DFT results

According to r2SCAN, monoclinic CaZr$_4$O$_9$ (calcium zirconium oxide) [C2/m] has a Zr 4d orbital occupancy per atom of 1.7, a zirconium 4d band centre (filled states only, valence band top at zero) of -3.11 eV, an O 2p orbital occupancy per atom of 5.0 and an oxygen 2p band centre (filled states only, valence band top at zero) of -2.09 eV.
At the r2SCAN level, orthorhombic FeTeSe [Pmn2$_1$] shows a Fe 3d orbital occupancy per atom of 6.5, an occupied Fe 3d band centre relative to E$_F$ of -3.14 eV, a Te 5s orbital occupancy per atom of 1.9, an occupied Te 5s band centre relative to E$_F$ of -11.73 eV, a Te 5p orbital occupancy per atom of 4.3 and an occupied Te 5p band centre relative to E$_F$ of -3.55 eV.
According to r2SCAN, monoclinic CaLa$_2$Ni$_4$Al$_2$ intermetallic [C2/m] has a La 5d orbital occupancy per atom of 2.4, an occupied La 5d band centre relative to E$_F$ of -2.03 eV, a La 4f orbital occupancy per atom of 0.2, an occupied La 4f band centre relative to E$_F$ of -1.53 eV, a Ni 3d orbital occupancy per atom of 8.9 and an occupied Ni 3d band centre relative to E$_F$ of -1.83 eV.
According to r2SCAN+U+rVV10, orthorhombic Na$_5$TiCl$_8$ (sodium titanium chloride) [Cmmm] has a Ti 3d orbital occupancy per atom of 2.4, a Cl 3p orbital occupancy per atom of 5.6 and a chlorine 3p band centre (filled states only, valence band top at zero) of -2.73 eV.
According to r2SCAN, RhAuSb4 [P21/c] has a Rh 4d orbital occupancy per atom of 8.4, an occupied Rh 4d band centre relative to E$_F$ of -2.74 eV, an Au 5d orbital occupancy per atom of 9.5, an occupied Au 5d band centre relative to E$_F$ of -5.38 eV, a Sb 5s orbital occupancy per atom of 1.7 and an occupied Sb 5s band centre relative to E$_F$ of -9.31 eV.
At the r2SCAN level, Ti6IrCu [I4/mmm] shows a Ti 3d orbital occupancy per atom of 3.0, an occupied Ti 3d band centre relative to E$_F$ of -1.41 eV, an Ir 5d orbital occupancy per atom of 8.0, an occupied Ir 5d band centre relative to E$_F$ of -3.73 eV, a Cu 3d orbital occupancy per atom of 9.7 and an occupied Cu 3d band centre relative to E$_F$ of -3.62 eV.
At the r2SCAN level, tetragonal Pb$_2$ZrTiO$_6$ (PZT 50/50) [I4mm] shows a Pb 6s orbital occupancy per atom of 1.9, a lead 6s band centre (filled states only, valence band top at zero) of -5.70 eV, a Pb 6p orbital occupancy per atom of 0.9, a lead 6p band centre (filled states only, valence band top at zero) of -3.28 eV, a Zr 4d orbital occupancy per atom of 1.8 and a zirconium 4d band centre (filled states only, valence band top at zero) of -3.51 eV.
According to r2SCAN, Ba5SnGe2 [I4/mcm] has a Ba 5p orbital occupancy per atom of 6.0, an occupied Ba 5p band centre relative to E$_F$ of -14.28 eV, a Sn 5s orbital occupancy per atom of 1.7, an occupied Sn 5s band centre relative to E$_F$ of -6.49 eV, a Sn 5p orbital occupancy per atom of 4.3 and an occupied Sn 5p band centre relative to E$_F$ of -1.09 eV.
At the r2SCAN+rVV10 level, C14H16N14Zn [C2/m] shows a H 1s orbital occupancy per atom of 0.7 and a hydrogen 1s band centre (filled states only, valence band top at zero) of -6.96 eV.
According to r2SCAN, monoclinic Y$_2$RuSn$_2$ intermetallic [C2/m] has an Y 4d orbital occupancy per atom of 2.0, an occupied Y 4d band centre relative to E$_F$ of -2.04 eV, a Ru 4d orbital occupancy per atom of 7.6, an occupied Ru 4d band centre relative to E$_F$ of -1.77 eV, a Sn 5s orbital occupancy per atom of 1.3 and an occupied Sn 5s band centre relative to E$_F$ of -7.75 eV.
According to r2SCAN, tetragonal CrCo$_2$ZnN (chromium cobalt zinc nitride) [P4/mmm] has a Cr 3d orbital occupancy per atom of 5.1, an occupied Cr 3d band centre relative to E$_F$ of -2.52 eV, a Co 3d orbital occupancy per atom of 7.8, an occupied Co 3d band centre relative to E$_F$ of -2.13 eV, a Zn 3d orbital occupancy per atom of 10 and an occupied Zn 3d band centre relative to E$_F$ of -7.45 eV.
At the r2SCAN level, orthorhombic Y$_3$Ru$_3$Zn$_8$ intermetallic [Immm] shows an Y 4d orbital occupancy per atom of 2.6, an occupied Y 4d band centre relative to E$_F$ of -2.26 eV, a Ru 4d orbital occupancy per atom of 7.6, an occupied Ru 4d band centre relative to E$_F$ of -2.33 eV, a Zn 3d orbital occupancy per atom of 9.9 and an occupied Zn 3d band centre relative to E$_F$ of -7.40 eV.
At the r2SCAN level, Tl2Cu2HfS4 [C2/m] shows a S 3p orbital occupancy per atom of 4.8 and a sulfur 3p band centre (filled states only, valence band top at zero) of -3.73 eV.
According to r2SCAN, orthorhombic Hf$_2$NbGe$_6$ (hafnium niobium germanide) [C222] has a Hf 5d orbital occupancy per atom of 3.3, an occupied Hf 5d band centre relative to E$_F$ of -2.55 eV, a Nb 4d orbital occupancy per atom of 4.4, an occupied Nb 4d band centre relative to E$_F$ of -2.23 eV, a Ge 4s orbital occupancy per atom of 1.4 and an occupied Ge 4s band centre relative to E$_F$ of -8.40 eV.
According to r2SCAN+rVV10, monoclinic C$_{11}$H$_{11}$NO$_4$ [P2$_1$] has a N 2p orbital occupancy per atom of 3.9 and a nitrogen 2p band centre (filled states only, valence band top at zero) of -5.23 eV.
At the r2SCAN level, tetragonal ZrTiAuIn intermetallic [P4mm] shows a Zr 4d orbital occupancy per atom of 3.2, an occupied Zr 4d band centre relative to E$_F$ of -1.74 eV, a Ti 3d orbital occupancy per atom of 2.9, an occupied Ti 3d band centre relative to E$_F$ of -1.56 eV, an Au 5d orbital occupancy per atom of 9.5 and an occupied Au 5d band centre relative to E$_F$ of -5.15 eV.
At the r2SCAN+rVV10 level, trigonal ThReBr (thorium rhenium bromide) [P-3m1] shows a Br 4p orbital occupancy per atom of 5.3 and an occupied Br 4p band centre relative to E$_F$ of -4.89 eV.
At the r2SCAN+rVV10 level, monoclinic AgPbPuSe$_3$ (silver lead plutonium selenide) [P2$_1$/m] shows a Pu 5f orbital occupancy per atom of 5.3, a plutonium 5f band centre (filled states only, valence band top at zero) of -0.87 eV, a Se 4p orbital occupancy per atom of 4.5 and a selenium 4p band centre (filled states only, valence band top at zero) of -2.80 eV.
At the r2SCAN level, triclinic Hf$_2$ON$_2$ [P1] shows a Hf 5d orbital occupancy per atom of 1.9, a hafnium 5d band centre (filled states only, valence band top at zero) of -3.49 eV, an O 2p orbital occupancy per atom of 5.0, an oxygen 2p band centre (filled states only, valence band top at zero) of -4.24 eV, a N 2p orbital occupancy per atom of 4.2 and a nitrogen 2p band centre (filled states only, valence band top at zero) of -2.35 eV.
At the r2SCAN level, rhombohedral Nb$_3$P$_6$TeO$_{24}$ [R3] shows a Nb 4d orbital occupancy per atom of 2.4, a niobium 4d band centre (filled states only, valence band top at zero) of -7.13 eV, a P 3p orbital occupancy per atom of 1.0, a phosphorus 3p band centre (filled states only, valence band top at zero) of -8.50 eV, a Te 5s orbital occupancy per atom of 1.7 and a tellurium 5s band centre (filled states only, valence band top at zero) of -10.76 eV.
At the r2SCAN+rVV10 level, orthorhombic Ca$_5$Ge$_2$Te$_2$ [Cmce] shows a Te 5p orbital occupancy per atom of 5.3 and a tellurium 5p band centre (filled states only, valence band top at zero) of -2.87 eV.
At the r2SCAN level, orthorhombic Ba$_4$Au$_3$Al intermetallic [Pmm2] shows a Ba 5p orbital occupancy per atom of 6.0, an occupied Ba 5p band centre relative to E$_F$ of -14.32 eV, an Au 5d orbital occupancy per atom of 9.8, an occupied Au 5d band centre relative to E$_F$ of -4.67 eV, an Al 3p orbital occupancy per atom of 3.0 and an occupied Al 3p band centre relative to E$_F$ of -1.50 eV.
At the r2SCAN+rVV10 level, monoclinic Bi$_3$Se$_4$ (bismuth selenide) [C2/m] shows a Bi 6s orbital occupancy per atom of 2.0, an occupied Bi 6s band centre relative to E$_F$ of -11.42 eV, a Bi 6p orbital occupancy per atom of 2.4, a Se 4p orbital occupancy per atom of 4.5 and an occupied Se 4p band centre relative to E$_F$ of -3.49 eV.
According to r2SCAN, rhombohedral Ni$_3$Mn$_3$S$_8$ (nickel manganese sulfide) [R-3m] has a Ni 3d orbital occupancy per atom of 8.6, an occupied Ni 3d band centre relative to E$_F$ of -2.29 eV, a Mn 3d orbital occupancy per atom of 5.3, an occupied Mn 3d band centre relative to E$_F$ of -3.67 eV, a S 3p orbital occupancy per atom of 4.7 and an occupied S 3p band centre relative to E$_F$ of -4.18 eV.